{"formula": "dissociation of adsorbed CCHCHCHC to adsorbed CHCHCHC and C on the Ru(0001) surface with atomic oxygen preadsorbed at a coverage of 9.8 nm⁻²", "case": "1.02 nm² surface supercell", "xc": "optB88-vdW//rev-vdW-DF2", "remark": "not checked against measurements", "reaction energy with each species adsorbed separately [eV]": 1.71}
{"formula": "SiO2 on Si(001) (model 3)", "case": "Si atom (bonded to 1 H at 1.46 Å, 1 O at 1.64 Å and 2 Si at 2.33 to 2.35 Å; 0.7 Å into the Si from the interface) in a stack", "xc": "HSE06 ΔSCF", "remark": "atoms' shifts narrowly missed their lab check; one small model of the interface; the frozen core made Si's shifts 12% too large in test molecules", "Si 2p chemical shift from the average binding energy in the bulk-like region of the elemental Si [eV]": 0.94}
{"formula": "Ir(CH2CHCH2)(CO)2 adsorbed on Al/Ir-terminated IrAl(110)", "xc": "rev-vdW-DF2", "q_ads (Bader) [e]": -0.67, "change in work function due to adsorption of one adsorbate per 1.02 nm² [eV]": -0.47, "ω_max of the adsorbate (harmonic) [1/cm]": 3115}
{"formula": "tantalum", "sg": "Im-3m", "case": "freestanding nanowire (growth direction [110], diameter 1.33 nm), 36 atoms/cell", "xc": "PBEsol + non-self-consistent spin-orbit coupling on rescaled r2SCAN geometries", "remark": "functionals differ widely on its moments", "g(EF), electronic density of states per atom at the Fermi level [states/(eV atom)]": 1.42}
{"formula": "Si(CH3)3(N(CH3)2) on W(110)", "xc": "detailed balance with unit sticking on rev-vdW-DF2", "remark": "this method missed its lab check on binding energies", "log10(kd/s⁻¹) for desorption at 200 °C": 7.0, "log10(kd/s⁻¹) for desorption at 300 °C": 9.0, "log10(kd/s⁻¹) for desorption at 400 °C": 10.4}
{"formula": "the gas-phase reaction AsI → As + I", "xc": "a collision-limit estimate on CCSD(T)//PBE0-D3(BJ)", "remark": "not checked against measurements", "upper bound on log10(k∞/s⁻¹) at 200 °C": -6.3, "upper bound on log10(k∞/s⁻¹) at 300 °C": -2.7, "upper bound on log10(k∞/s⁻¹) at 400 °C": -0.2}
{"formula": "amorphous In-Zn-O with In:Zn = 2:1", "case": "O atom (bonded to 2 In and 2 Zn; 3.45 Å from the defect) at interstitial H (charge +1; as a hydroxyl; nearest metals Zn at 2.7 Å, In at 2.7 Å, In at 2.9 Å, Zn at 3.0 Å and In at 3.2 Å)", "xc": "r2SCAN", "remark": "not checked against measurements; a learned potential made the glass; without the cell's charged background, about 0.2 eV higher per unit of positive charge; with the core hole its sign may differ", "initial-state O 1s core-level binding energy shift relative to the O average in the defect-free film [eV]": -0.24, "defect-induced initial-state shift in the O 1s binding energy of the same atom [eV]": -0.06}
{"formula": "rutile germania", "case": "silver replacing germanium, most stable configuration of each charge state", "xc": "DD-r2SCAN", "remark": "the supercell may bias an open shell's anisotropy; not checked against measurements", "algebraically smallest eigenvalue of Pij, the elastic dipole tensor, in the -1 charge state with EF at the valence-band edge (positive if the crystal expands) [eV]": 11.5, "second-largest principal value of the elastic dipole tensor Pij at q = -1 with the Fermi level at the valence band edge (positive sign for expansion) [eV]": 18.9, "largest principal elastic dipole component, q = -1, Fermi level referenced to and set at the VBM (positive sign for lattice dilation) [eV]": 21.9}
{"formula": "B4 zinc oxide", "case": "phosphorus replacing oxygen, uncharged, 1 unpaired spin per defect, 1×10^20 defects per cm³, mean over directions", "xc": "HSE06 (partly with r2SCAN force constants) + T-matrix and Boltzmann transport", "remark": "the same calculation in r2SCAN missed its lab check; leaves out scattering by the defect's spin or reorientation; the change in the bonds probably reaches beyond the atoms calculated", "kL (T = 300 K, boundary scattering length 20 nm) [W/(m·K)]": 8.64, "kL (T = 300 K, boundary scattering length 100 nm) [W/(m·K)]": 14.5, "kL (T = 300 K, boundary scattering length 1000 nm) [W/(m·K)]": 21.2}
{"formula": "calcium- and hafnium-codoped wurtzite Al0.75Sc0.25N, with 4.17% and 4.17% of cation sites occupied, respectively", "case": "cell and ions relaxed to zero stress, single Al32Sc12Hf2Ca2N48 SQS cell", "xc": "PBEsol", "c-axis longitudinal speed of sound under open-circuit conditions [km s⁻¹]": 8.22}
{"formula": "reaction Ta(N(CH3)2)3(NH3)* → Ta(N(CH3)2)3* + NH3* on N-terminated ε-TaN(10-11)", "xc": "RPBE//rev-vdW-DF2", "barrier height from the adsorbed reactant to the transition state [eV]": 0.27}
{"formula": "ruthenium aluminide", "sg": "Pm-3m", "case": "[100] tensile test under a steady hydrostatic tensile preload of 2 GPa, otherwise free to deform, stress and strain zeroed after preloading", "xc": "PBEsol", "remark": "not checked against measurements", "ideal tensile strength (ITS, first local maximum in true stress) [GPa]": 22.7, "engineering tensile strain at peak stress [%]": 15}